Task: estimate the GGA-PBE result for ordered Na$_{0.75}$Li$_{0.25}$S (#164) ((0001) in-plane biaxial strain of +2.4%).
Answer: mean electron mass 0.81 m_e

Q: What does DFT-LDA give for Al$_2$PbS$_4$ (#66)?
A: The mean electron mass is 0.49 m_e.

Task: estimate the r²SCAN result for Cd4Se2STe (Pmm2).
Answer: mean electron mass 0.10 m_e

Q: What does GGA-PBE give for ordered PbS$_{0.2}$Te$_{0.8}$ (#139) (under 1.5 GPa)?
A: The mean electron mass is 0.18 m_e.

Q: What does GGA-PBE give for HfZr$_2$O$_6$ (#164) (under 7.5 GPa)?
A: The mean electron mass is 0.87 m_e.

Q: What does GGA-PBEsol give for ordered Rb$_2$K$_{0.5}$Na$_{0.5}$AuO (#123) ((001) in-plane biaxial strain of -1.5%) (remark: doubtful: the gap is so narrow that the bands may be inverted)?
A: The mean electron mass is 0.32 m_e.

Task: estimate the GGA-PBE result for YSc6InN8 (Cmmm) (+4.5% biaxial strain in the (001) plane, other dimensions held).
Answer: mean electron mass 0.29 m_e

As measured, unstrained SnO2 (P42/mnm) has an electron mass of 0.3 m_e (density-of-states).
Q: What does GGA-PBEsol give for tetragonal rutile tin dioxide (uniaxial ε_[100] = +2%, ε$_⊥$ = 0)?
A: The mean electron mass is 0.17 m_e.